compound	space group	case	functional	remark	result
Li4C2P3N	Amm2	-	DFT (PBEsol)	-	volume 20.2 Å³ per atom
MgZnO2	P3m1	(11-20) surface, 4.9 Å film	r2SCAN meta-GGA	doubtful: it includes the strain energy of another functional's geometry	surface energy 1.38 J/m²
CrFe2	-	(10-10) film, roughly 10 Å in thickness, corresponding to a {211} face of the cubic parent	DFT (PBEsol)	-	work function 4.53 eV
CaCdBr4	C2/m	sheet, 2-layer	DFT-LDA	-	cleavage energy 0.14 J/m²